Calculated properties

According to DFT (LDA), Ca2SnSiO6 in C2/m (remark: doubtful: it includes the strain energy of another functional's geometry) has a ΔE_mix vs. Cmcm CaSnO₃ and Cmcm CaSiO₃ of 46.53 meV atom⁻¹.